{"formula": "galena (PbS)", "sg": "Fm-3m", "case": "uniaxial strain ε = +1.6% along [001]", "xc": "rev-vdW-DF2", "harmonic mean of the directional hole effective masses [m_e]": 0.140, "experimental value": "unstrained PbS (Fm-3m): hole mass = 0.1 m_e"}
{"formula": "InSc2BN4", "sg": "Cm", "case": "-0.75% biaxial strain in the (010) plane", "xc": "r²SCAN", "harmonic mean of the directional hole effective masses [m_e]": 1.229}